Simulation summary

According to a learned potential, quasi-harmonic to first order, on a structure that the potential relaxed and DFT didn't, Si5As2 (Cmcm) has a MLIP-predicted c-axis CTE at 300 K of 3.6 10⁻⁶/K. According to a learned potential, quasi-harmonic to first order, on a structure that the potential relaxed and DFT didn't, orthorhombic CaFeO3 has a MLIP-predicted c-axis CTE at 300 K of 17.8 10⁻⁶/K. According to a learned potential, quasi-harmonic to first order, on a structure that the potential relaxed and DFT didn't, TaNbN2 (P-6m2) has a MLIP-predicted c-axis CTE at 300 K of 3.4 10⁻⁶/K. According to a learned potential, quasi-harmonic to first order, on a structure that the potential relaxed and DFT didn't, Ti4Fe3Ga (Im-3m) has a MLIP-predicted c-axis CTE at 300 K of 10.0 10⁻⁶/K.